First-principles data

With r²SCAN with HSE06 band edges, we obtain for H_O in MgO2Zn (Pmc21) (ordered alloy, substitution at a 2a site surrounded by 2 magnesium and 2 zinc atoms, on average 1.98 Å away) (remark: this method missed its lab check) a max. stable charge state q of 1 e and a lowest charge state that is stable of 0.00 e.

With r²SCAN with HSE06 band edges, we obtain for Ir_Be in α-BeO (remark: a further charge may be stable) a max. stable charge state q of 3 e and a lowest charge state that is stable of -5 e.

Calculations on Nb_Sb in BiSbTe3 (P2/m) (ordered phase of the alloy) with DD-RSH-CAM (remark: a charge may not be stable; this method missed its lab check) yield a max. stable charge state q of 2 e and a lowest charge state that is stable of -1 e.

Calculations on Bi on Zn's site in zinc-blende ZnSe (F-43m) with DD-RSH-CAM (remark: a charge may not be stable; a further charge may be stable; a lower state may be missing) yield a max. stable charge state q of 2 e.